Formula & Symmetry & Case & Functional & Remark & Result & expt. \\
\hline
inverse Heusler Mn$_2$FeAl & F$\bar{4}$3m & (110) surface, 4.0 Å thin film & PBEsol & doubtful & electron work function 4.68 eV & - \\
Hf$_4$TaC$_3$N$_2$ & Cm & neutral antisite N on the C sublattice (next to 5 Hf and 1 Ta), 30-atom supercell & PBEsol & - & D(E) averaged from about 0.4 eV below to about 0.4 eV above E$_F$ 0.257 states/eV per atom & - \\
Li2InGaS4 & I-4 & - & SevenNet-0 (machine-learned potential) & - & G$_{VRH}$ 17.54 GPa; Young's modulus (Voigt–Reuss–Hill average) 44.97 GPa; elastic constant C$_{11}$ 46.63 GPa; elastic constant C$_{12}$ 23.31 GPa; elastic constant C$_{13}$ 29.43 GPa; elastic constant C$_{33}$ 54.85 GPa & - \\
AgSbH$_4$F$_2$ & I4/mmm & - & SevenNet-0 (machine-learned potential) & - & volume 15.2 Å3/atom & - \\
BiTaO$_4$ (bismuth tantalate) & P$\bar{1}$ & Hf dopant on a Bi site (site 2 of 2), sublattice concentration 1/4 & LDA & doubtful & total spin moment m$_s$ of the cell 0.002 Bohr magnetons; largest atomic spin magnetic moment 0.000 Bohr magnetons & - \\
Mn$_2$FeGe & F$\bar{4}$3m & - & PBEsol & doubtful & bulk modulus K 225 GPa & - \\
NiB & Cmcm & Se substituting for B, 1 in 12 & optB88-vdW & doubtful: it includes the strain energy of another functional's geometry & substitutional energy 4.34 eV & - \\
YSAG (yttrium scandium aluminum garnet) & - & neutral antisite Y on the Sc sublattice, 80-atom supercell, referenced to the pure elements & r²SCAN+D3(BJ) & - & E$_{form}$ 0.67 eV & - \\
Sc$_2$ZnGa & P4/mmm & Sn dopant on a Ga site, sublattice concentration 1/8 & SOGGA & doubtful: it includes the strain energy of another functional's geometry & substitutional energy 0.00 eV & - \\
Al3PAsSb & C222 & - & MS1 & - & theoretical largest E$_g$ near the Fermi energy 1.370 eV; theoretical energy gap between occupied and unoccupied states 1.370 eV & - \\
La3Pt9ZnB2 & P-3m1 & Cl substituting for B, 1 in 4 & r2SCAN & - & mean dopant-site bond length (CN = 6) 2.833 angstrom; volume change per atom 6.399 % & - \\
Na$_2$InGaS$_4$ & I$\bar{4}$ & - & SevenNet-0 (machine-learned potential) & doubtful: it relaxed to a cell whose proportions differ from the given one's by over 8% & elastic constant C$_{44}$ 16.64 GPa; frequency of the highest optical mode at Γ in the computed cell 311.6 cm^-1; ν$_H$ 0.358; polycrystalline P-wave velocity 3.938 km s⁻¹; transverse elastic wave velocity in the polycrystal 1.854 km s⁻¹; Debye temperature (elastic) 211.2 K & - \\
Ca$_2$MgCu$_3$Sn$_4$ & C222 & Hf dopant on a Ca site, sublattice concentration 1/6 & HSE06 & - & substitutional energy 1.70 eV & - \\
MgHf$_2$C & R$\bar{3}$m & B dopant on a C site, sublattice concentration 1/13 & MVS & - & D(E) averaged from about 0.4 eV below to about 0.4 eV above E$_F$ 0.369 states/eV per atom & - \\
In3Al2N3P2 & Cm & Zn substituting for In (site 2 of 3), 1 in 9 & r²SCAN+SOC & - & theoretical energy gap between occupied and unoccupied states 0.000 eV & - \\
Ir$_4$Ni & R$\bar{3}$m & Cu dopant on a Ni site, sublattice concentration 1/7 & r2SCAN & - & substitutional energy 0.06 eV & - \\
ZrTeSe & Cm & - & PBEsol & - & transverse elastic wave velocity in the polycrystal 2.284 km s⁻¹; Debye temperature (elastic) 265.3 K & - \\
La$_4$Cu$_6$ZnCdSn$_8$ & I$\bar{4}$2m & - & MS2 & - & enthalpy of formation -0.54 eV/atom & - \\
BaAuGa$_2$ & - & (11$\bar{2}$0) thin film, film thickness ~9 Å, plane indexed on the ordered lattice & SCAN+rVV10 & - & electron work function 3.17 eV & - \\
Sr$_2$Bi$_2$O$_2$Te$_3$ & C2/m & (010) surface, 8.5 Å thin film & HISS+SOC & doubtful: it includes the strain energy of another functional's geometry & surface energy γ 0.40 J/m^2 & - \\
ordered Zr$_{0.5}$Ti$_{1.5}$N & Amm2 & (010) surface, 13.9 Å thin film & MS1 & - & electron work function 3.55 eV & - \\
Hf$_9$Ti$_3$Ga$_4$N$_2$ & I4mm & - & PET-OMAD-S (machine-learned potential) & - & transverse elastic wave velocity in the polycrystal 2.044 km s⁻¹; Debye temperature (elastic) 265.9 K & - \\
MnPt$_6$Ni$_5$ & P2/m & - & MACE-MPA-0 (machine-learned potential) & - & G$_{VRH}$ 81.88 GPa; Young's modulus (Voigt–Reuss–Hill average) 217.5 GPa; ν$_H$ 0.328; polycrystalline P-wave velocity 4.554 km s⁻¹; transverse elastic wave velocity in the polycrystal 2.303 km s⁻¹; Debye temperature (elastic) 321.9 K & - \\
GeBi$_4$Te$_7$ & P$\bar{3}$m1 & Sc dopant on a Bi site (site 2 of 2), sublattice concentration 1/12 & HISS & - & theoretical largest E$_g$ near the Fermi energy 1.294 eV; theoretical energy gap between occupied and unoccupied states 1.294 eV & undoped GeBi4Te7 (P-3m1): band gap 0.21 eV (electrical resistivity) \\
AgCuAl$_3$ & I4mm & (110) surface, 7.9 Å thin film & HSE06 & doubtful: it includes the strain energy of another functional's geometry & surface energy γ 1.08 J/m^2 & - \\
MgRh$_2$Si & P4/mmm & neutral antisite Rh on the Mg sublattice, 32-atom supercell, referenced to the pure elements & PBEsol & - & E$_{form}$ 1.02 eV & - \\
CsO$_3$Br & R3m & - & MACE-MPA-0 (machine-learned potential) & - & volume 22.4 Å3/atom & - \\
Y6Al2O & Fm-3m & (111) surface, 10.9 Å film & HISS & - & D(E) averaged from about 0.2 eV below to about 0.2 eV above E$_F$ 0.862 states/eV per atom & - \\
LaAg$_2$Zn & R$\bar{3}$m & (10$\bar{1}$0) surface, 7.9 Å thin film & optB88-vdW & - & electron work function 3.55 eV & - \\
Gd$_2$Si$_2$O$_7$ (gadolinium pyrosilicate) & P2$_1$/c & (010) surface, 16.5 Å thin film & vdW-DF2 & - & magnetic moment per atom 1.27 Bohr magnetons per atom & - \\
Y$_4$NbN$_5$ & I4 & (100) surface, 11.2 Å thin film & r²SCAN+SOC & doubtful: it includes the strain energy of another functional's geometry & surface energy γ 1.66 J/m^2 & - \\
Cs$_2$NaNbOF$_5$ & I4mm & neutral F-site vacancy (next to 1 Na and 1 Nb), 30-atom supercell, referenced to the pure elements & HSE06 & doubtful: it includes the strain energy of another functional's geometry & E$_{form}$ 6.32 eV & - \\